| formula | symmetry | theory | a [Å] |
|---|---|---|---|
| K3CrO3 | I-43m | PBE+U | 10.80 |